First-principles data

## Gd3AlO (Pm-3m)
DFT-r2SCAN results
shear modulus: 50 GPa
Young's modulus (Y): 126 GPa

## Zr4Cu3 (I4/mmm)
DFT-r2SCAN results
shear modulus: 46 GPa
Young's modulus (Y): 123 GPa

## Pb2Bi2Se5 (P-3m1)
r²SCAN+rVV10 results
shear modulus: 23 GPa
Young's modulus (Y): 58 GPa

## Ta3Nb2Ru (Imma)
DFT-r2SCAN results
shear modulus: 65 GPa
Young's modulus (Y): 178 GPa

## VO2(B) (C2/m)
DFT-r2SCAN results
shear modulus: 65 GPa
Young's modulus (Y): 174 GPa

## TaVC2 (R-3m)
DFT-r2SCAN results
shear modulus: 223 GPa
Young's modulus (Y): 533 GPa

## GeAs2Te4 (R-3m)
r²SCAN+D4 results
shear modulus: 27 GPa
Young's modulus (Y): 65 GPa

## Zn2Ge2As3P (C2)
DFT-r2SCAN results
shear modulus: 47 GPa
Young's modulus (Y): 115 GPa

## PrPS (Pnma)
r²SCAN+rVV10 results
shear modulus: 50 GPa
Young's modulus (Y): 124 GPa

## SrScO(BO3) (Pnma)
DFT-r2SCAN results
shear modulus: 46 GPa
Young's modulus (Y): 123 GPa

## LaCu3Al2 (Cmmm)
DFT-r2SCAN results
shear modulus: 55 GPa
Young's modulus (Y): 139 GPa

## HfZr5N6 (C2/m)
DFT-r2SCAN results
shear modulus: 160 GPa
Young's modulus (Y): 400 GPa